[r²SCAN] Na2LiAu3C6 in R32: electron effective mass = 0.30 electron masses
[r²SCAN] rhombohedral Mg3BeS3Se in R3m, rhombohedral (remark: doubtful): electron effective mass = 0.42 electron masses
[N12] monoclinic Sc2CaSrN2O2 in Pm, monoclinic (remark: doubtful): electron effective mass = 1.00 electron masses
[rev-vdW-DF2] orthorhombic SrSbNO2 in Ima2, orthorhombic: electron effective mass = 0.78 electron masses
[GGA-PBEsol] orthorhombic Zn3MgNa2Rb2As4 in Fmm2, orthorhombic (remark: doubtful: the gap is so narrow that the bands may be inverted): electron effective mass = 0.06 electron masses
[r²SCAN] rhombohedral AuSr2P in R-3m, rhombohedral: electron effective mass = 0.27 electron masses
[r²SCAN] tetragonal GaMg2LiS4 in I-42m, tetragonal: electron effective mass = 0.33 electron masses
[r2SCAN+D3(BJ)-ATM] monoclinic Nb2InLuO8 in Cm, monoclinic: electron effective mass = 1.47 electron masses
[GGA-PBEsol] rhombohedral Zn3HgMgSe5 in R3m, rhombohedral: electron effective mass = 0.06 electron masses
[r2SCAN+rVV10] HfSnPtSeS5 in P1 (remark: doubtful): electron effective mass = 0.85 electron masses
[HSE] tetragonal Mg4S2SeTe in P4mm, tetragonal: electron effective mass = 0.32 electron masses
[r²SCAN] PbMgSSe in P-4m2: electron effective mass = 0.48 electron masses
[SG4] monoclinic GaIn2Cu3O6 in C2/m, monoclinic: electron effective mass = 0.48 electron masses
[GGA-PBEsol] CsIrTe2 in P63/mmc: electron effective mass = 0.23 electron masses
[LDA (VWN)] LiIn2AlCl6 in Fm-3m: electron effective mass = 0.40 electron masses
[r²SCAN] monoclinic TaLuS4 in C2/c, monoclinic: electron effective mass = 0.46 electron masses
[mBJ] trigonal Zn5Cd2MgSe8 in P3m1, trigonal: electron effective mass = 0.20 electron masses
[GGA-PBEsol] monoclinic TaMg4PN6 in Cm, monoclinic (remark: doubtful): electron effective mass = 0.89 electron masses
[DFT-LDA] triclinic Mg6S2Te3Se in P1, triclinic: electron effective mass = 0.18 electron masses
[WC] orthorhombic Al2GaScN4 in Cmmm, orthorhombic: electron effective mass = 0.53 electron masses
[r²SCAN] rhombohedral GaNbCl6 in R-3, rhombohedral: electron effective mass = 0.80 electron masses
[AM05] Rb2PdF3Br in Amm2 (remark: doubtful): electron effective mass = 1.66 electron masses
[r²SCAN] monoclinic AgYSSe in P21, monoclinic: electron effective mass = 0.43 electron masses
[DFT-LDA] rhombohedral Cu2TeCl6 in R-3, rhombohedral: electron effective mass = 0.68 electron masses